formula; system; theory; remark; result
isolated slab with 6 metal-atom layers built from bulk P42/nmc Hf₀.₅Zr₀.₅O₂ in the (101) orientation; indexed on a 3.6 × 3.6 × 5.2 Å cell, Hf and Zr in alternate planes, bare, doped with 2 Gd for Hf and 1 O vacancy per 45 Å² cell, dopants in the middle layers; LDA on r²SCAN+rVV10 geometries; "not checked against measurements; the doped film is only metastable"; "ΔE_sol (host + bixbyite Gd₂O₃ → doped host + monoclinic HfO₂) -0.298 eV per Gd; unsigned change in vacuum-level step relative to the undoped film 0.44 eV"
isolated slab with 6 metal-atom layers built from bulk P42/nmc ZrO₂ in the (101) orientation; both faces clean, 1 O vacancy and 2 substitutional Gd (Zr site, mid-film) per 45 Å² cell, (hkl) in the 3.6 × 3.6 × 5.2 Å setting; PBEsol on r²SCAN+rVV10 geometries; "not checked against measurements; the doped film is only metastable"; "ΔE_sol (host + bixbyite Gd₂O₃ → doped host + monoclinic ZrO₂) -0.233 eV per Gd; unsigned change in vacuum-level step relative to the undoped film 0.06 eV"
isolated slab with 6 metal-atom layers built from bulk P21/c HfO₂ in the (1̄11) orientation; bare slab, 2 Gd_Hf + 1 V_O per 44 Å² cell, Gd in the topmost cation layer; LDA on r²SCAN+rVV10 geometries; not checked against measurements; "ΔE_sol (host + bixbyite Gd₂O₃ → doped host + monoclinic HfO₂) -0.500 eV per Gd; vacuum-level offset of the doped film minus that of the undoped film (dopant-side face relative to the opposite face) -1.14 eV"